DFT results

formula; symmetry; system; theory; remark; result
AlP; F-43m; Ti on Al's site at the intrinsic stacking fault on (111), charge +1; r2SCAN (VASP); "not checked against measurements; uncertain by about 0.005 eV from the potential step across the fault"; "dopant segregation energy at the site closest to the fault plane, taken from the side of the polar fault with the lower dopant energy, negative values meaning segregation is favored 0.001 eV; dopant segregation energy at the most favorable site near the fault, taken from the side of the polar fault with the lower dopant energy, negative values meaning segregation is favored -0.010 eV"
Al; Fm-3m; V solute atom at an Al lattice site, coherent TB on (111),; DFT-r2SCAN; "not checked against measurements; the reference site may not be converged"; segregation energy at the site closest to the fault plane (negative = bound) 0.020 eV
InN; P63mc; Fe substituting for In at the I2 intrinsic stacking fault on (0001), q = 0; DFT-r2SCAN; not checked against measurements; "segregation energy at the site closest to the fault plane (negative = bound) 0.014 eV; segregation energy at the lowest-energy site near the fault (negative = bound) -0.008 eV; change in fault energy per 1% of sites, estimated for a dilute random solid solution -0.6 mJ/m²"
Nb; Im-3m; P on Nb's site at the coherent twin boundary on (112), after sliding sideways from the ideal structure; RPBE on r2SCAN geometries; "not checked against measurements; the reference site may not be converged"; "segregation energy at the site closest to the fault plane (negative = bound) -0.215 eV; segregation energy at the lowest-energy site near the fault (negative = bound) -0.270 eV"
Ru; P63/mmc; Mn substituting for Ru at the I2 intrinsic stacking fault on (0001); PBEsol on r2SCAN geometries; "not checked against measurements; this method finds another magnetic state"; segregation energy at the site closest to the fault plane (negative = bound) -0.012 eV
Ag; Fm-3m; S on Ag's site at the intrinsic stacking fault on (111); RPBE on rescaled r2SCAN geometries (VASP); not checked against measurements; segregation energy at the site closest to the fault plane (negative = bound) -0.033 eV
InP; F-43m; Bi replacing P at the coherent twin interface with (111) twin plane, ortho-twin, in the 0 charge state; HSE06 on r2SCAN geometries (VASP); not checked against measurements; segregation energy at the site closest to the fault plane (negative = bound) -0.006 eV
N in place of one Si atom in the top plane of the Si-terminated PtSi(011) surface; -; axes b < a < c, N relaxes off the site; BEEF-vdW on rescaled rev-vdW-DF2 geometries; "the same calculation in rev-vdW-DF2 missed its lab check on pure metals; reference state: a whole plane shifted sideways, so it may depend on the slab's size"; impurity segregation energy, E(this site) − E(same site type 5.1 Å deep) -0.43 eV
Pt; Fm-3m; Mg replacing Pt at the coherent twin interface with (111) twin plane; DFT-r2SCAN; not checked against measurements; "segregation energy at the site closest to the fault plane (negative = bound) 0.025 eV; segregation energy at the lowest-energy site near the fault (negative = bound) -0.044 eV"
GaAs; F-43m; Si replacing Ga at the coherent twin interface with (111) twin plane, ortho-twin, in the +1 charge state; r2SCAN (VASP); "not checked against measurements; uncertain by about 0.005 eV from the potential step across the fault"; "dopant segregation energy at the site closest to the fault plane, taken from the side of the polar fault with the lower dopant energy, negative values meaning segregation is favored 0.004 eV; dopant segregation energy at the most favorable site near the fault, taken from the side of the polar fault with the lower dopant energy, negative values meaning segregation is favored -0.017 eV"
GaSb; F-43m; Y on Ga's site at the intrinsic stacking fault on (111), charge 0; DFT-r2SCAN; not checked against measurements; "segregation energy at the site closest to the fault plane (negative = bound) -0.184 eV; change in fault energy per 1% of sites, estimated for a dilute random solid solution -2.6 mJ/m²"
Hf in place of one Si atom 0.6 Å below the Co/Si-terminated CoSi(100) surface; -; -; rev-vdW-DF2; this method missed its lab check on pure metals; impurity segregation energy, E(this site) − E(same site type 4.4 Å deep) -0.78 eV
InAs; F-43m; interstitial He at the antiphase boundary on (110), after sliding sideways from the ideal structure, charge 0; DFT-r2SCAN; not checked against measurements; "defect–fault interaction energy at the energetically preferred fault site, negative if attractive -0.006 eV; segregation energy at the lowest-energy site near the fault (negative = bound) -0.036 eV"
GaN; P63mc; As substituting for Ga at the I2 intrinsic stacking fault on (0001), q = 0; HSE06 on r2SCAN geometries; not checked against measurements; segregation energy at the site closest to the fault plane (negative = bound) -0.112 eV
SiC; P63mc; interstitial lithium at a (0001) single Shockley-type stacking fault, (4,2) in Zhdanov notation,, 6H polytype, Zhdanov symbol read towards the Si-terminated face, charge state q = +1; HSE06 on r2SCAN geometries; not checked against measurements; energy of segregation from the guest's lower-energy side of the polar fault to its preferred site within or next to the fault (negative when bound) 0.000 eV
Ag replacing one Si atom at a depth of 0.6 Å in Ni-terminated δ-Ni2Si(100); -; cell edges b₀ < a₀ < c₀; rev-vdW-DF2; this method missed its lab check on pure metals; impurity segregation energy, E(this site) − E(same site type 3.5 Å deep) -0.33 eV
O_Ni defect 0.5 Å beneath the Ni/Si-terminated (111) surface of NiSi; -; shortest axis b, longest axis c, oxygen relaxes out of the lattice site; r2SCAN+rVV10 on rescaled rev-vdW-DF2 geometries; "the same calculation in rev-vdW-DF2 missed its lab check on pure metals; reference state: a whole plane shifted sideways, so it may depend on the slab's size"; impurity segregation energy, E(this site) − E(same site type 4.0 Å deep) -2.06 eV
Re; P63/mmc; C interstitial at the (0001) I2 stacking fault; DFT-r2SCAN; not checked against measurements; defect–fault interaction energy at the energetically preferred fault site, negative if attractive 0.034 eV
substitutional I (Si site, 2.6 Å deep) in Si-terminated RhSi(011) (MnP prototype); -; cell edges b₀ < a₀ < c₀; r2SCAN+rVV10 on rescaled rev-vdW-DF2 geometries; "the same calculation in rev-vdW-DF2 missed its lab check on pure metals; reference state: a whole plane shifted sideways, so it may depend on the slab's size"; impurity segregation energy, E(this site) − E(same site type 4.2 Å deep) 0.55 eV
Cu in place of one Mo atom 2.5 Å below the Mo(111) surface; -; -; r2SCAN+rVV10 on rescaled rev-vdW-DF2 geometries; "the same calculation in rev-vdW-DF2 missed its lab check on pure metals; reference state: run without spin, though it may be magnetic"; impurity segregation energy, E(this site) − E(same site type 5.2 Å deep) -0.03 eV
TiN; Fm-3m; Cl on N's site at the coherent twin boundary through the cations on (111); PBEsol on r2SCAN geometries; "not checked against measurements; the reference site may not be converged"; segregation energy at the site closest to the fault plane (negative = bound) -0.128 eV
Ir; Fm-3m; Cr on Ir's site at the top of the slip by 1/6[11-2] on (111); DFT-r2SCAN; not checked against measurements; "segregation energy at the site closest to the fault plane (negative = bound) 0.049 eV; segregation energy at the lowest-energy site near the fault (negative = bound) -0.102 eV; change in fault energy per 1% of sites, estimated for a dilute random solid solution -1.6 mJ/m²"
MoSi2; I4/mmm; Ni_Mo at the (110) stacking fault, displacement vector 1/4[1-11]; PBEsol on r2SCAN geometries; not checked against measurements; "segregation energy at the site closest to the fault plane (negative = bound) 0.531 eV; segregation energy at the lowest-energy site near the fault (negative = bound) -0.159 eV"
Ge; Fd-3m; P_Ge at the ISF on the (111) plane, 0 charge state, its own carrier present, heavy-doping regime; HSE06 on r2SCAN geometries (VASP); "not checked against measurements; the cell has little or no gap"; segregation energy at the site closest to the fault plane (negative = bound) -0.043 eV